Ru₄CrTi₃ [P4/mmm] by PET-OMat-S (machine-learned potential) -> mean atomic volume 14.3 Å³ per atom
AuBaO₂ [P6₃/mmc] by r2SCAN+D3(BJ) -> mean atomic volume 23.0 Å³ per atom
BiCe₂Li₆As₃ [Cm] by PET-OMat-S (machine-learned potential) -> mean atomic volume 19.9 Å³ per atom
Zn₃NiZr [P2₁/m] by PET-OMat-S (machine-learned potential) -> mean atomic volume 15.3 Å³ per atom
TaCaNO₂ [I4/mcm] by MACE-MPA-0+D3(BJ) (machine-learned potential) -> mean atomic volume 12.3 Å³ per atom
pyrochlore Ir₂In₂O₇ by PET-OMat-S (machine-learned potential) -> mean atomic volume 11.9 Å³ per atom
FeGa₃Cu₄S₈ [C2] by MACE-MPA-0 (machine-learned potential) -> mean atomic volume 19.0 Å³ per atom
Cu3AuLi16 [I4/m] by r2SCAN+SOC -> mean atomic volume 15.9 Å³ per atom
Sn₂Rh₂Sr [I4/mmm] by DFT (PBEsol) -> mean atomic volume 22.1 Å³ per atom
TaZr₂Si₂ [P4/mbm] by DFT (PBEsol) -> mean atomic volume 17.2 Å³ per atom
ReMoTaS₆ [Cm] by r2SCAN+D3(BJ) -> mean atomic volume 18.1 Å³ per atom
Fe₄YSi₂ [P4₂/mnm] by DFT (PBEsol) -> mean atomic volume 12.9 Å³ per atom
Nb3VN4 [P3m1] by DFT (PBEsol) -> mean atomic volume 12.2 Å³ per atom
ZnTa₂Ti₂ [Fmmm] by r2SCAN+SOC -> mean atomic volume 16.9 Å³ per atom
Al₅Pd₂Zr [I4/mmm] by DFT (PBEsol) -> mean atomic volume 15.6 Å³ per atom
Zn5Te3Se2 [C2] by DFT (PBEsol) -> mean atomic volume 25.6 Å³ per atom